{"compound": "Br6 Cs2 Hg1 Sr1", "space_group": "#87", "method": "r2SCAN+rVV10", "density [g/cm³]": 4.65, "energy above competing phases [meV/atom]": 35, "cohesive energy [eV/atom]": 3.02}
{"compound": "Ga2 O1 Se2", "space_group": "#164", "method": "r2SCAN+rVV10", "density [g/cm³]": 4.68, "energy above competing phases [meV/atom]": 125, "cohesive energy [eV/atom]": 3.89}
{"compound": "Hg1 I4", "space_group": "#15", "method": "r2SCAN+rVV10", "density [g/cm³]": 5.60, "cohesive energy [eV/atom]": 1.44, "states at Fermi level [per eV per atom]": 0.18}
{"compound": "O5 Re1 Tl3", "space_group": "#107", "method": "r²SCAN", "density [g/cm³]": 8.90, "energy above competing phases [meV/atom]": -11, "cohesive energy [eV/atom]": 4.45}
{"compound": "K2Sb", "space_group": "R-3m", "method": "r2SCAN+rVV10", "density [g/cm³]": 2.80, "cohesive energy [eV/atom]": 2.10}
{"compound": "cristobalite-type BPO4", "space_group": "I-4", "method": "r²SCAN", "density [g/cm³]": 2.79, "energy above competing phases [meV/atom]": -185, "cohesive energy [eV/atom]": 5.97, "lab value": "density 2.81 g/cm³"}
{"compound": "Mn4AlB4", "space_group": "Immm", "method": "r²SCAN", "density [g/cm³]": 5.85, "energy above competing phases [meV/atom]": 35, "cohesive energy [eV/atom]": 4.98, "states at Fermi level [per eV per atom]": 0.41}
{"compound": "cubic ZnIn2S4", "space_group": "Fd-3m", "method": "r²SCAN", "density [g/cm³]": 4.67, "energy above competing phases [meV/atom]": 0, "cohesive energy [eV/atom]": 3.41, "lab value": "density 4.74 g/cm³ (spinel, prepared at 40 kbar and 670 K, quenched)"}
{"compound": "S1 Se1 Sn1 Sr1", "space_group": "#25", "method": "r2SCAN+rVV10", "density [g/cm³]": 4.70, "energy above competing phases [meV/atom]": 59, "cohesive energy [eV/atom]": 4.20}
{"compound": "Al5 Sr1", "space_group": "#191", "method": "PBE", "density [g/cm³]": 2.93, "energy above competing phases [meV/atom]": 51, "cohesive energy [eV/atom]": 3.27, "states at Fermi level [per eV per atom]": 0.42}
{"compound": "H7 Mg2 Rh1", "space_group": "#166", "method": "r²SCAN", "density [g/cm³]": 2.63, "cohesive energy [eV/atom]": 2.83}
{"compound": "NaInS2", "space_group": "R-3m", "method": "r2SCAN+rVV10", "density [g/cm³]": 4.06, "energy above competing phases [meV/atom]": -81, "cohesive energy [eV/atom]": 3.60}
{"compound": "Br1 F2 Ge1 Tl1", "space_group": "#11", "method": "r2SCAN+rVV10", "density [g/cm³]": 5.60, "energy above competing phases [meV/atom]": 61, "cohesive energy [eV/atom]": 3.62}
{"compound": "Hg9 O1", "space_group": "#166", "method": "r2SCAN+rVV10", "density [g/cm³]": 12.75, "energy above competing phases [meV/atom]": 47, "cohesive energy [eV/atom]": 1.00, "states at Fermi level [per eV per atom]": 0.24}
{"compound": "NiCuSn2", "space_group": "P63/mmc", "method": "r²SCAN", "density [g/cm³]": 8.14, "energy above competing phases [meV/atom]": 20, "cohesive energy [eV/atom]": 3.86, "states at Fermi level [per eV per atom]": 0.31}
{"compound": "wurtzite-derived Mg2PN3", "method": "r2SCAN+rVV10", "density [g/cm³]": 3.14, "energy above competing phases [meV/atom]": -247, "cohesive energy [eV/atom]": 4.77}
{"compound": "As1 O6 Sb3", "space_group": "#2", "method": "r2SCAN+rVV10", "density [g/cm³]": 5.48, "energy above competing phases [meV/atom]": 15, "cohesive energy [eV/atom]": 4.26}
{"compound": "Re1 Tc1 Zn1", "space_group": "#107", "method": "r²SCAN", "density [g/cm³]": 13.70, "energy above competing phases [meV/atom]": 68, "cohesive energy [eV/atom]": 5.09, "states at Fermi level [per eV per atom]": 0.37}
{"compound": "Au4 Sr3", "space_group": "#148", "method": "PBEsol", "density [g/cm³]": 9.67, "states at Fermi level [per eV per atom]": 0.40}
{"compound": "Br2 H1 N1 Na6", "space_group": "#225", "method": "r²SCAN", "density [g/cm³]": 2.43, "energy above competing phases [meV/atom]": 162, "cohesive energy [eV/atom]": 2.28}
{"compound": "Hf2 Ir1 Re1", "space_group": "#123", "method": "r²SCAN", "density [g/cm³]": 17.62, "energy above competing phases [meV/atom]": 13, "cohesive energy [eV/atom]": 7.64, "states at Fermi level [per eV per atom]": 0.31}
{"compound": "As3 Mo3 Rb2", "space_group": "#187", "method": "r2SCAN+rVV10", "density [g/cm³]": 5.47, "energy above competing phases [meV/atom]": -13, "cohesive energy [eV/atom]": 4.02, "states at Fermi level [per eV per atom]": 0.34}
{"compound": "Hg1 Sn1 Yb1", "space_group": "#186", "method": "r²SCAN", "density [g/cm³]": 10.60, "energy above competing phases [meV/atom]": -41, "cohesive energy [eV/atom]": 2.50, "states at Fermi level [per eV per atom]": 0.23}
{"compound": "Hg3Ge", "space_group": "R-3m", "method": "PBE", "density [g/cm³]": 8.34, "energy above competing phases [meV/atom]": 134, "cohesive energy [eV/atom]": 0.92, "states at Fermi level [per eV per atom]": 0.39}
{"compound": "Ba3 Bi2 Pd2 S1", "space_group": "#166", "method": "r²SCAN", "density [g/cm³]": 6.89, "energy above competing phases [meV/atom]": 16, "cohesive energy [eV/atom]": 3.96, "states at Fermi level [per eV per atom]": 0.52}
{"compound": "Ag1 F6 K2 Tl1", "space_group": "#146", "method": "r²SCAN", "density [g/cm³]": 4.58, "energy above competing phases [meV/atom]": 47, "cohesive energy [eV/atom]": 3.45}
{"compound": "Ac2 O2 Te1", "space_group": "#164", "method": "r2SCAN+rVV10", "density [g/cm³]": 8.22, "energy above competing phases [meV/atom]": 126, "cohesive energy [eV/atom]": 6.37}
{"compound": "Ba1 Bi6 Nd1", "space_group": "#225", "method": "r2SCAN+rVV10", "density [g/cm³]": 10.04, "states at Fermi level [per eV per atom]": 0.49}
{"compound": "Al1 Co1 O8 V2", "space_group": "#8", "method": "r²SCAN", "density [g/cm³]": 4.13, "energy above competing phases [meV/atom]": 12, "cohesive energy [eV/atom]": 5.78}
{"compound": "K2Pt3Te4", "space_group": "Fmmm", "method": "r2SCAN+rVV10", "density [g/cm³]": 7.39, "energy above competing phases [meV/atom]": 53, "cohesive energy [eV/atom]": 3.99}
{"compound": "Hg1 O2 Rb2", "space_group": "#139", "method": "r²SCAN", "density [g/cm³]": 5.44, "energy above competing phases [meV/atom]": -237}
{"compound": "Cd1 P2 Si1", "space_group": "#26", "method": "r2SCAN+rVV10", "density [g/cm³]": 3.98, "energy above competing phases [meV/atom]": 55, "cohesive energy [eV/atom]": 3.53, "lab value": "Cd1 P2 Si1 (chalcopyrite, I-42d): density 4 g/cm³"}